DFT results

* monoclinic HfO2, missing O atom neighboring Sr on the Hf site, most stable geometry for each charge state: DD-r2SCAN (remark: the supercell may bias an open shell's anisotropy; not checked against measurements) ∂E^f/∂ε_biax, (001) plane, tensile ε > 0, q = -1, EF = VBM -194 meV/%, dE_f/dε (uniaxial stress ∥ [100], tensile ε > 0, q = -1, EF = E_VBM) -81 meV/%
* deposition of W(s) from WOCl4(g) and 1/2 CH3CH(CH3)OH(g), releasing 3/2 CO(g) and 4 HCl(g): RPBE//rev-vdW-DF2 (remark: this method missed its lab check, putting depositions too far uphill) electronic contribution to the reaction energy 4.00 eV, ΔG at 200 °C with each gas at 1 bar 0.85 eV, ΔG at 300 °C with each gas at 1 bar 0.30 eV, ΔG at 400 °C with each gas at 1 bar -0.26 eV
* halite-structure MgO with 4 Ga and 2 vacancies on the Mg sublattice per 16 formula units, minimum-energy arrangement found, unstressed, SG C2/m, axes of the pseudocubic cell labeled a ≤ b ≤ c, single domain, T = 0 K, fixed strain: r2SCAN+rVV10 with PBEsol's Born charges and ε∞ (remark: not checked against measurements; r2SCAN+rVV10 misses the rise in permittivity seen in real (Be,Mg)O films) εr along c between E = −1 and +1 MV/cm 20.5, induced polarization along c at 1 MV/cm 1.72 μC cm⁻², energy-storage density W at E = 1 MV/cm (E ∥ c) 0.87 J/cm³
* isolated Mn adatom at the A step of stepped Os(0001) (square microfacet): transition-state theory on PBEsol with r2SCAN+rVV10's prefactor (remark: the same calculation in r2SCAN+rVV10 missed its lab check on barriers) terrace hopping rate per path at 25 °C 2.2e+08 s⁻¹, terrace hopping rate per path at 100 °C 1.4e+09 s⁻¹, terrace hopping rate per path at 250 °C 1.2e+10 s⁻¹, terrace hopping rate per path at 400 °C 3.9e+10 s⁻¹